Calculated properties

| formula | space group | system | functional | remark | result |
|---|---|---|---|---|---|
| Co | P63/mmc | cleavage through a sheet of Re on Co sites in the (0001) plane, 4.78 Re per nm² or 1 per 4 primitive cells of the plane, neutral cell, cut between atomic planes 1.98 Å apart | GGA-PBEsol | - | rigid decohesion energy at an opening of 0.25 Å 0.463 J/m^2; rigid decohesion energy at an opening of 0.45 Å 1.167 J/m^2; rigid decohesion energy at an opening of 0.54 Å 1.512 J/m^2; rigid decohesion energy at an opening of 0.65 Å 1.930 J/m^2; rigid decohesion energy at an opening of 0.9 Å 2.815 J/m^2; rigid decohesion energy at an opening of 1.4 Å 4.100 J/m^2 |
| cubic copper | Fm-3m, No. 225 | (111) cleavage through a layer of substitutional Al on Cu sites, 4.52 Al atoms/nm² (1 per 4 primitive surface cells), charge-neutral supercell, cleaved between atomic layers 2.06 Å apart | r²SCAN | - | energy per unit area to pull the two halves far apart without relaxation 2.988 J/m^2 |
| cubic aluminum | Fm-3m, No. 225 | (111) cleavage through a layer of substitutional Cd on Al sites, 3.63 Cd atoms/nm² (1 per 4 primitive surface cells), charge-neutral supercell, cleaved between atomic layers 2.30 Å apart | r²SCAN | - | rigid decohesion energy at an opening of 0.25 Å 0.134 J/m^2; rigid decohesion energy at an opening of 0.45 Å 0.344 J/m^2; rigid decohesion energy at an opening of 0.65 Å 0.564 J/m^2; rigid decohesion energy at an opening of 0.9 Å 0.802 J/m^2; rigid decohesion energy at an opening of 1.4 Å 1.140 J/m^2; rigid decohesion energy at an opening of 2.2 Å 1.410 J/m^2 |
| hexagonal silicon carbide | P6_3mc, No. 186 | (0001) cleavage, 4H crystal split into Si- and C-terminated halves between atomic planes separated by 1.89 Å | r²SCAN | may depend on the slab's thickness | energy per unit area to pull the two halves far apart without relaxation 7.498 J/m^2 |
| hexagonal aluminum nitride | P6_3mc, No. 186 | (10-10) cleavage through a layer of substitutional Mg on Al sites, wurtzite, 1.62 Mg atoms/nm² (1 per 4 primitive surface cells), charge-neutral supercell, cleaved across an interlayer spacing of 1.79 Å, both faces terminated by Al and N | r²SCAN | - | energy per unit area to pull the two halves far apart without relaxation 5.525 J/m^2 |
| cubic titanium carbide | Fm-3m, No. 225 | (100) cleavage, separated between two adjacent mixed Ti–C layers, originally 2.16 Å apart | r²SCAN | - | rigid decohesion energy at an opening of 1.4 Å 3.112 J/m^2; rigid decohesion energy at an opening of 1.9 Å 3.497 J/m^2; rigid decohesion energy at an opening of 2.6 Å 3.714 J/m^2; rigid decohesion energy at an opening of 3.6 Å 3.804 J/m^2; energy per unit area to pull the two halves far apart without relaxation 3.830 J/m^2 |
| tetragonal tantalum trialuminide | I4/mmm, No. 139 | (001) cleavage, D022 structure, cut between atomic planes 2.12 Å apart, with Al outermost on one side and Ta and Al on the other | r²SCAN | - | rigid decohesion energy at an opening of 1.05 Å 2.587 J/m^2; rigid decohesion energy at an opening of 1.4 Å 3.361 J/m^2; rigid decohesion energy at an opening of 1.9 Å 4.045 J/m^2; rigid decohesion energy at an opening of 2.6 Å 4.446 J/m^2; rigid decohesion energy at an opening of 3.6 Å 4.608 J/m^2; energy per unit area to pull the two halves far apart without relaxation 4.655 J/m^2 |
| cubic silicon | Fd-3m, No. 227 | (111) cleavage through a layer of substitutional Ga on Si sites, 1.95 Ga atoms/nm² (1 per 4 primitive surface cells), charge-neutral supercell, cleaved between atomic layers 2.36 Å apart | r²SCAN | - | rigid decohesion energy at an opening of 0.25 Å 0.239 J/m^2; rigid decohesion energy at an opening of 0.45 Å 0.615 J/m^2; rigid decohesion energy at an opening of 0.6 Å 0.930 J/m^2; rigid decohesion energy at an opening of 0.65 Å 1.036 J/m^2; rigid decohesion energy at an opening of 0.9 Å 1.546 J/m^2; rigid decohesion energy at an opening of 1.4 Å 2.385 J/m^2 |
| Rh | Fm-3m | cleavage through a sheet of Be on Rh sites in the (111) plane, 4.0 Be per nm² or 1 per 4 primitive cells of the plane, neutral cell, cut between atomic planes 2.19 Å apart | r²SCAN | - | rigid decohesion energy at an opening of 0.25 Å 0.428 J/m^2; rigid decohesion energy at an opening of 0.45 Å 1.075 J/m^2; rigid decohesion energy at an opening of 0.65 Å 1.753 J/m^2; rigid decohesion energy at an opening of 0.9 Å 2.502 J/m^2; rigid decohesion energy at an opening of 1.4 Å 3.545 J/m^2; rigid decohesion energy at an opening of 2.2 Å 4.290 J/m^2 |
| ZrC | Fm-3m | cleavage on the (110) plane, cut between atomic planes 1.67 Å apart, with Zr and C outermost on both sides | r²SCAN | - | rigid decohesion energy at an opening of 0.15 Å 0.181 J/m^2; rigid decohesion energy at an opening of 0.3 Å 0.628 J/m^2; rigid decohesion energy at an opening of 0.45 Å 1.227 J/m^2; rigid decohesion energy at an opening of 0.6 Å 1.893 J/m^2; rigid decohesion energy at an opening of 0.8 Å 2.791 J/m^2; rigid decohesion energy at an opening of 1.05 Å 3.816 J/m^2 |
| cubic iron | Im-3m, No. 229 | (110) cleavage through a layer of substitutional Cu on Fe sites, 4.55 Cu atoms/nm² (1 per 4 primitive surface cells), charge-neutral supercell, cleaved between atomic layers 1.97 Å apart | GGA-PBEsol | - | rigid decohesion energy at an opening of 0.25 Å 0.426 J/m^2; rigid decohesion energy at an opening of 0.45 Å 1.093 J/m^2; rigid decohesion energy at an opening of 0.55 Å 1.459 J/m^2; rigid decohesion energy at an opening of 0.65 Å 1.824 J/m^2; rigid decohesion energy at an opening of 0.9 Å 2.678 J/m^2; rigid decohesion energy at an opening of 1.4 Å 3.939 J/m^2 |
| cubic hafnium nitride | Fm-3m, No. 225 | (100) cleavage, separated between two adjacent mixed Hf–N layers, originally 2.26 Å apart | r²SCAN | - | rigid decohesion energy at an opening of 1.4 Å 2.988 J/m^2; rigid decohesion energy at an opening of 1.9 Å 3.201 J/m^2; rigid decohesion energy at an opening of 2.6 Å 3.390 J/m^2; rigid decohesion energy at an opening of 3.6 Å 3.596 J/m^2; energy per unit area to pull the two halves far apart without relaxation 3.855 J/m^2 |
| cubic zinc sulfide | F-43m, No. 216 | (110) cleavage, separated between two adjacent mixed Zn–S layers, originally 1.91 Å apart | r²SCAN | - | rigid decohesion energy at an opening of 0.15 Å 0.067 J/m^2; rigid decohesion energy at an opening of 0.3 Å 0.218 J/m^2; rigid decohesion energy at an opening of 0.45 Å 0.411 J/m^2; rigid decohesion energy at an opening of 0.51 Å 0.493 J/m^2; rigid decohesion energy at an opening of 0.6 Å 0.615 J/m^2; rigid decohesion energy at an opening of 0.8 Å 0.875 J/m^2 |
| cubic ruthenium aluminide | Pm-3m, No. 221 | (111) cleavage, complementary Ru- and Al-terminated surfaces, initial interplanar distance 0.86 Å at the cleavage plane | r²SCAN | r2SCAN probably overstates the clean faces' magnetism | rigid decohesion energy at an opening of 1.05 Å 3.083 J/m^2; rigid decohesion energy at an opening of 1.4 Å 4.041 J/m^2; rigid decohesion energy at an opening of 1.9 Å 4.999 J/m^2; rigid decohesion energy at an opening of 2.6 Å 5.752 J/m^2; rigid decohesion energy at an opening of 3.6 Å 6.160 J/m^2; energy per unit area to pull the two halves far apart without relaxation 6.292 J/m^2 |
| Mo | Im-3m | cleavage through a sheet of interstitial H in the (110) plane, 3.56 H per nm² or 1 per 4 primitive cells of the plane, neutral cell, cut between atomic planes 2.23 Å apart | r²SCAN | - | rigid decohesion energy at an opening of 0.25 Å 0.396 J/m^2; rigid decohesion energy at an opening of 0.45 Å 1.043 J/m^2; rigid decohesion energy at an opening of 0.57 Å 1.474 J/m^2; rigid decohesion energy at an opening of 0.65 Å 1.763 J/m^2; rigid decohesion energy at an opening of 0.9 Å 2.622 J/m^2; rigid decohesion energy at an opening of 1.4 Å 3.941 J/m^2 |
| hexagonal ruthenium | P6_3/mmc, No. 194 | brittle cleavage on a (0001) plane containing an interstitial hydrogen layer, Γ_H = 31.58 nm⁻² (2 per primitive 2D cell), cell charge q = 0, cleaved between atomic planes spaced by 2.13 Å | r²SCAN | - | energy per unit area to pull the two halves far apart without relaxation 3.672 J/m^2 |
| cubic barium fluoride | Fm-3m, No. 225 | (211) cleavage, fluorite phase, cleavage across a 1.26 Å interlayer gap, exposing barium and fluorine on each face | r²SCAN | - | rigid decohesion energy at an opening of 0.15 Å 0.038 J/m^2; rigid decohesion energy at an opening of 0.3 Å 0.129 J/m^2; rigid decohesion energy at an opening of 0.45 Å 0.250 J/m^2; rigid decohesion energy at an opening of 0.6 Å 0.384 J/m^2; rigid decohesion energy at an opening of 0.67 Å 0.449 J/m^2; rigid decohesion energy at an opening of 0.8 Å 0.568 J/m^2 |
| cubic iridium | Fm-3m, No. 225 | (111) cleavage, bulk interplanar distance at the cut d = 2.22 Å | r²SCAN | - | rigid decohesion energy at an opening of 1.4 Å 4.179 J/m^2; rigid decohesion energy at an opening of 1.9 Å 4.697 J/m^2; rigid decohesion energy at an opening of 2.6 Å 4.983 J/m^2; rigid decohesion energy at an opening of 3.6 Å 5.095 J/m^2; energy per unit area to pull the two halves far apart without relaxation 5.127 J/m^2 |
| cubic cadmium telluride | F-43m, No. 216 | (110) cleavage, separated between two adjacent mixed Cd–Te layers, originally 2.32 Å apart | r²SCAN | - | rigid decohesion energy at an opening of 1.4 Å 0.726 J/m^2; rigid decohesion energy at an opening of 1.9 Å 0.870 J/m^2; rigid decohesion energy at an opening of 2.6 Å 0.970 J/m^2; rigid decohesion energy at an opening of 3.6 Å 1.011 J/m^2; energy per unit area to pull the two halves far apart without relaxation 1.027 J/m^2 |
| cubic carbon | Fd-3m, No. 227 | brittle cleavage on a (111) plane containing an interstitial hydrogen layer, Γ_H = 18.24 nm⁻² (1 per primitive 2D cell), cell charge q = 0, cleaved between atomic planes spaced by 1.54 Å | r²SCAN | the electronic state may change as the cut opens; the guests by themselves already part the crystal | energy per unit area to pull the two halves far apart without relaxation 0.160 J/m^2 |
| tetragonal tungsten disilicide | I4/mmm, No. 139 | (110) cleavage, C11b crystal, both fracture surfaces (W+Si)-terminated, layer spacing 2.27 Å at the cleavage plane | r²SCAN | - | rigid decohesion energy at an opening of 0.15 Å 0.178 J/m^2; rigid decohesion energy at an opening of 0.3 Å 0.600 J/m^2; rigid decohesion energy at an opening of 0.45 Å 1.143 J/m^2; rigid decohesion energy at an opening of 0.54 Å 1.491 J/m^2; rigid decohesion energy at an opening of 0.6 Å 1.724 J/m^2; rigid decohesion energy at an opening of 0.8 Å 2.469 J/m^2 |
| orthorhombic titanium disilicide | Fddd, No. 70 | (010) cleavage, C54-type structure, setting with b < a < c, cleavage between layers 1.20 Å apart, mixed Ti/Si termination on both faces | r²SCAN | - | rigid decohesion energy at an opening of 1.4 Å 3.457 J/m^2; rigid decohesion energy at an opening of 1.9 Å 3.991 J/m^2; rigid decohesion energy at an opening of 2.6 Å 4.336 J/m^2; rigid decohesion energy at an opening of 3.6 Å 4.513 J/m^2; energy per unit area to pull the two halves far apart without relaxation 4.584 J/m^2 |
| PtAl2 | Fm-3m | cleavage on the (100) plane, fluorite-type structure, cut between atomic planes 1.47 Å apart, with Pt outermost on one side and Al on the other | r²SCAN | - | rigid decohesion energy at an opening of 0.15 Å 0.083 J/m^2; rigid decohesion energy at an opening of 0.3 Å 0.292 J/m^2; rigid decohesion energy at an opening of 0.45 Å 0.579 J/m^2; rigid decohesion energy at an opening of 0.6 Å 0.908 J/m^2; rigid decohesion energy at an opening of 0.7 Å 1.137 J/m^2; rigid decohesion energy at an opening of 0.8 Å 1.366 J/m^2 |
| cubic cobalt disilicide | Fm-3m, No. 225 | (100) cleavage, fluorite phase, cleavage between atomic layers spaced by 1.33 Å, one face ending in cobalt and the other in silicon | r²SCAN | r2SCAN probably overstates the clean faces' magnetism | rigid decohesion energy at an opening of 0.15 Å 0.132 J/m^2; rigid decohesion energy at an opening of 0.3 Å 0.455 J/m^2; rigid decohesion energy at an opening of 0.45 Å 0.876 J/m^2; rigid decohesion energy at an opening of 0.6 Å 1.333 J/m^2; rigid decohesion energy at an opening of 0.8 Å 1.939 J/m^2; rigid decohesion energy at an opening of 1.05 Å 2.643 J/m^2 |